Task: estimate the r2SCAN meta-GGA result for ruthenium dioxide (RuO2) (P42/mnm, tetragonal) (rutile-type lattice, shear plane (110), shear direction [001], with relaxation of all other stresses) (remark: run without spin, though a magnetic state lies lower at the highest stress).
Answer: distance between the Ru-O neighbours that the load stretches most (at 0% shear strain) 1.934 Å, distance between the Ru-O neighbours that the load stretches most (at 1.4% shear strain) 1.935 Å, distance between the Ru-O neighbours that the load stretches most (at 3.5% shear strain) 1.936 Å, distance between the Ru-O neighbours that the load stretches most (at 7% shear strain) 1.942 Å, distance between the Ru-O neighbours that the load stretches most (at 10.5% shear strain) 1.953 Å and distance between the Ru-O neighbours that the load stretches most (at 14% shear strain) 1.968 Å